Computed values

HF-induced Si–H bond breaking in the silicon model cluster SiH(SiH₃)₂–H in water, no added explicit waters, c(etchant) = 1 mol dm⁻³, adduct-free direct pathway by PBE0-D3(BJ)/SMD//B3LYP-D4 (remark: this method missed its lab check) -> Gibbs energy barrier at 25 °C (largest rise from the reactants or any minimum reached first) 168.7 kJ/mol, log10 of the Eyring rate per bond in s⁻¹ (25 °C, 1 mol/L of etchant) -16.8
the aqueous oxidation of the Si-Si bond of SiF3-SiH2F (a cluster model of silicon) by H2O2, 3 further explicit waters, etchant at 1 mol/L, an alternative to the lowest path found, multistep oxidation by ωB97M-V/SMD//B3LYP-D4 (remark: this method missed its lab check) -> Gibbs energy barrier at 25 °C (largest rise from the reactants or any minimum reached first) 43.4 kJ/mol
HF attack on a Si(OH)₂F-OSi(OH)₃ cluster representing SiO₂ with Si–O bond rupture in aqueous medium, with 6 extra explicit water molecules and 1 M etchant, via an associative route other than the lowest route identified by r²SCAN-D4/SMD//B3LYP-D4 (remark: this method missed its lab check) -> Gibbs energy barrier at 25 °C (largest rise from the reactants or any minimum reached first) 30.9 kJ/mol
aqueous-phase Si-C oxidation of Si(OH)F₂-CH₂SiH₃ (cluster model of either SiC or SiCO) by H₂SO₅, 3 additional explicit waters, 1 M preassociated etchant, alternative (not the lowest) path, multistep oxidation by LC-ωPBE-D3(BJ)/SMD//B3LYP-D4 (remark: this method missed its lab check) -> Gibbs energy barrier at 25 °C (largest rise from the reactants or any minimum reached first) 170.9 kJ/mol
H₃PO₄-assisted hydrolysis of the Si–N bond of Si(NH₂)₂-NH in the Si(NH₂)₂NH(SiH₂NH)₃ ring (a silicon nitride cluster model) in aqueous solution, 3 additional explicit H₂O, etchant at 1 mol L⁻¹, associative reaction path by LC-ωPBE-D3(BJ)/SMD//B3LYP-D4 (remark: this method missed its lab check; probably overstates the barrier, as another protonated group would leave first; another path, with a much lower barrier, may be taken instead; ωB97M-V's Si-N barriers are far below those from measured etch rates) -> Gibbs energy barrier at 25 °C (largest rise from the reactants or any minimum reached first) 56.9 kJ/mol, log10 of the Eyring rate per bond in s⁻¹ (25 °C, 1 mol/L of etchant) 2.8
aqueous reaction between HF and SiH₂(OH)-H that breaks the Si–H bond, 3 additional explicit H₂O, etchant at 1 mol L⁻¹, associative reaction path by PBE0-D3(BJ)/SMD//B3LYP-D4 (remark: this method missed its lab check) -> Gibbs energy barrier at 25 °C (largest rise from the reactants or any minimum reached first) 56.4 kJ/mol, log10 of the Eyring rate per bond in s⁻¹ (25 °C, 1 mol/L of etchant) 2.9
the aqueous cleavage of the Si-Cl bond of Si(OSiH3)3-Cl (a cluster model of SiO2 with leftover Cl) by F⁻, 3 further explicit waters, etchant at 1 mol/L, associative path by ωB97M-V/SMD//B3LYP-D4 (remark: this method missed its lab check) -> Gibbs energy barrier at 25 °C (largest rise from the reactants or any minimum reached first) 35.9 kJ/mol, log10 of the Eyring rate per bond in s⁻¹ (25 °C, 1 mol/L of etchant) 6.5, log10 of the second-order Eyring rate constant per bond in L mol⁻¹ s⁻¹ (25 °C, dilute limit) 6.5
HF₂⁻-induced Si–C bond scission in Si(CH₃)(OH)₂–CH₃ (low-k OSG cluster model) in aqueous solution, 3 additional explicit H₂O, etchant at 1 mol L⁻¹, associative reaction path by DLPNO-CCSD(T)/CBS//B3LYP-D4 plus ωB97M-V/SMD solvation (remark: this method missed its lab check) -> Gibbs energy barrier at 25 °C (largest rise from the reactants or any minimum reached first) 156.1 kJ/mol, log10 of the Eyring rate per bond in s⁻¹ (25 °C, 1 mol/L of etchant) -14.5
aqueous reaction in which H₂O₂ combined with HF oxidizes the silicon–silicon bond of Si(SiH₃)₃-SiH₃ (a molecular model of silicon), microsolvated with 3 more H2O, 1 mol/L etchant, pre-formed etchant complex, alternative route, oxidation in a single step by LC-ωPBE-D3(BJ)/SMD//B3LYP-D4 (remark: this method missed its lab check) -> Gibbs energy barrier at 25 °C (largest rise from the reactants or any minimum reached first) 140.9 kJ/mol
the aqueous cleavage of the Ge-O bond of GeF3-OGe(OH)3 (a cluster model of GeO2) by HF2⁻, 3 further explicit waters, etchant at 1 mol/L, an alternative to the lowest path found, associative path by ωB97M-V/C-PCM//B3LYP-D4 (remark: this method missed its lab check; rough, as a constrained structure stands in for a saddle) -> Gibbs energy barrier at 25 °C (largest rise from the reactants or any minimum reached first) 57.5 kJ/mol
aqueous cleavage of the Ge-Ge bond of GeH-Ge at a corner of a ten-atom cage cut from germanium and capped with H, as on a (111) face (a cluster model of germanium) by water, 3 additional explicit water molecules, pure water, direct pathway without an adduct by LC-ωPBE-D3(BJ)/SMD//B3LYP-D4 (remark: this method missed its lab check; rough, as its top isn't a saddle; ωB97M-V's barriers for Ge and SiGe are far above those from measured etch rates) -> Gibbs energy barrier at 25 °C (largest rise from the reactants or any minimum reached first) 185.9 kJ/mol, log10 of the Eyring rate per bond in s⁻¹ (25 °C, in pure water) -19.8
aqueous-phase scission of the aluminum–oxygen bond in AlF₂(H₂O)-OAl(OH)₂(H₂O) (a molecular model for Al₂O₃) by H₂O₂ (whose oxygen–oxygen bond stays intact), pathway with the entering group first bound to the metal, at 1 M etchant with 3 more explicit waters by ωB97M-V/SMD//B3LYP-D4 (remark: this method missed its lab check; the metal has fewer neighbors than in many solids, so may react far more easily than its film; the metal may hold too few waters; ωB97M-V's barriers on metals are below measured ones; forms with a further bridge, which can be much lower, were left out) -> Gibbs energy barrier at 25 °C (largest rise from the reactants or any minimum reached first) 59.2 kJ/mol, log10 of the Eyring rate per bond in s⁻¹ (25 °C, 1 mol/L of etchant) 2.4
Ge–O bond cleavage by aqueous F⁻ in Ge(OH)₃-OSiH₃ (a cluster model of SiGe oxide), 2 additional explicit H₂O, etchant at 1 mol L⁻¹, associative reaction path by ωB97M-V/SMD//B3LYP-D4 (remark: this method missed its lab check) -> Gibbs energy barrier at 25 °C (largest rise from the reactants or any minimum reached first) 57.1 kJ/mol, log10 of the Eyring rate per bond in s⁻¹ (25 °C, 1 mol/L of etchant) 2.8, log10 of the second-order Eyring rate constant per bond in L mol⁻¹ s⁻¹ (25 °C, dilute limit) 5.1
hydrolytic cleavage of the silicon–oxygen bond of the SiO₂ model compound Si(OSiH₃)₂Cl-OSiH₃ facilitated by aqueous H₃PO₄, 3 additional explicit H₂O, etchant at 1 mol L⁻¹, associative reaction path by r²SCAN-D4/SMD//B3LYP-D4 (remark: this method missed its lab check; a structure keeps a stray imaginary mode) -> Gibbs energy barrier at 25 °C (largest rise from the reactants or any minimum reached first) 58.1 kJ/mol, log10 of the Eyring rate per bond in s⁻¹ (25 °C, 1 mol/L of etchant) 2.6
aqueous reaction of water with the SiGe model cluster GeH₂(SiH₃)-SiH₃ that breaks the Ge–Si bond, 6 additional explicit water molecules, pure water, direct pathway without an adduct by PBE0-D3(BJ)/SMD//B3LYP-D4 (remark: this method missed its lab check; rough, as its top isn't a saddle; ωB97M-V's barriers for Ge and SiGe are far above those from measured etch rates) -> Gibbs energy barrier at 25 °C (largest rise from the reactants or any minimum reached first) 186.6 kJ/mol, log10 of the Eyring rate per bond in s⁻¹ (25 °C, in pure water) -19.9
the aqueous cleavage of the Sn-O bond of SnF3-OSn(OH)3 (a cluster model of SnO2) by HF2⁻, 3 further explicit waters, etchant at 1 mol/L, an alternative to the lowest path found, a path on which the metal first binds the new group by ωB97M-V/SMD//B3LYP-D4 (remark: this method missed its lab check; the metal has fewer neighbors than in many solids, so may react far more easily than its film; the metal may hold too few waters; ωB97M-V's barriers on metals are below measured ones; forms with a further bridge, which can be much lower, were left out) -> Gibbs energy barrier at 25 °C (largest rise from the reactants or any minimum reached first) 81.6 kJ/mol
Si–O bond cleavage of Si(CH₂Cl)(CH₃)₂–OSiH₃ by HF in aqueous solution (cluster model of a silylated oxide or low-k dielectric film), 3 additional explicit H₂O, etchant at 1 mol L⁻¹, associative reaction path by ωB97M-V/SMD//B3LYP-D4 (remark: this method missed its lab check) -> Gibbs energy barrier at 25 °C (largest rise from the reactants or any minimum reached first) 99.8 kJ/mol, log10 of the Eyring rate per bond in s⁻¹ (25 °C, 1 mol/L of etchant) -4.7, log10 of the second-order Eyring rate constant per bond in L mol⁻¹ s⁻¹ (25 °C, dilute limit) -4.7
HCl attack on a Sc(OH)F(H₂O)-OSc(OH)₂(H₂O) cluster representing Sc₂O₃ with Sc–O bond rupture in aqueous medium, 3 additional H2O treated explicitly, pre-associated etchant at 1 mol dm⁻³, initial addition of the new group to the metal as an alternative to the lowest route found by ωB97M-V/SMD//B3LYP-D4 (remark: this method missed its lab check; the metal has fewer neighbors than in many solids, so may react far more easily than its film; the metal may hold too few waters; ωB97M-V's barriers on metals are below measured ones; forms with a further bridge, which can be much lower, were left out) -> Gibbs energy barrier at 25 °C (largest rise from the reactants or any minimum reached first) 59.7 kJ/mol
wet-etch step in which HF and H₃O⁺ in water jointly break the Sn-O bond of the SnO₂ cluster model Sn(OH)₃-OSn(OH)₃, 3 additional H2O treated explicitly, pre-associated etchant at 1 mol dm⁻³, initial addition of the new group to the metal as an alternative to the lowest route found by ωB97M-V/C-PCM//B3LYP-D4 (remark: this method missed its lab check; the metal has fewer neighbors than in many solids, so may react far more easily than its film; the metal may hold too few waters; ωB97M-V's barriers on metals are below measured ones; forms with a further bridge, which can be much lower, were left out) -> Gibbs energy barrier at 25 °C (largest rise from the reactants or any minimum reached first) 46.1 kJ/mol
aqueous oxidation of the Si-As bond of SiH2(OH)-AsH2 (a cluster model of arsenic-doped silicon) by H2O2 with HF, 3 further explicit waters, etchant at 1 mol/L, its parts already together, a second alternative to the lowest path found, multistep oxidation by PBE0-D3(BJ)/SMD//B3LYP-D4 (remark: this method missed its lab check) -> Gibbs energy barrier at 25 °C (largest rise from the reactants or any minimum reached first) 92.5 kJ/mol
wet-etch step in which aqueous HF₂⁻ breaks the Si-O bond of the SiO₂ cluster model Si(OSiH₃)(OH)₂-OSiH₃, 2 additional explicit H₂O, etchant at 1 mol L⁻¹, associative reaction path by ωB97M-V/C-PCM//B3LYP-D4 (remark: this method missed its lab check) -> Gibbs energy barrier at 25 °C (largest rise from the reactants or any minimum reached first) 44.0 kJ/mol, log10 of the Eyring rate per bond in s⁻¹ (25 °C, 1 mol/L of etchant) 5.1
Si-N cleavage reaction in silicon nitride wet etching by aqueous HF₂⁻ (model cluster Si(NH₂)₃-NH₂), no explicit water beyond the model, etchant concentration 1 mol·L⁻¹, associative mechanism by LC-ωPBE-D3(BJ)/SMD//B3LYP-D4 (remark: this method missed its lab check; with so few waters the barrier may be far off; ωB97M-V's Si-N barriers are far below those from measured etch rates) -> Gibbs energy barrier at 25 °C (largest rise from the reactants or any minimum reached first) 70.3 kJ/mol, log10 of the Eyring rate per bond in s⁻¹ (25 °C, 1 mol/L of etchant) 0.5
aqueous reaction in which a water molecule, assisted by H₃PO₄, cleaves the Si-H bond of SiH₃-H, adduct-free direct pathway, 1 M etchant, 3 added explicit waters by r²SCAN-D4/SMD//B3LYP-D4 (remark: this method missed its lab check) -> Gibbs energy barrier at 25 °C (largest rise from the reactants or any minimum reached first) 109.3 kJ/mol, log10 of the Eyring rate per bond in s⁻¹ (25 °C, 1 mol/L of etchant) -6.4
aqueous Ge-Si scission with F⁻ as the etching species (GeH₂(SiH₃)-SiH₃ cluster for SiGe), explicit solvation by 6 further H2O, 1 mol dm⁻³ etchant, direct mechanism involving no adduct, as an alternative to the lowest route found by PBE0-D3(BJ)/SMD//B3LYP-D4 (remark: this method missed its lab check; rough, as a constrained structure stands in for a saddle; ωB97M-V's barriers for Ge and SiGe are far above those from measured etch rates) -> Gibbs energy barrier at 25 °C (largest rise from the reactants or any minimum reached first) 175.5 kJ/mol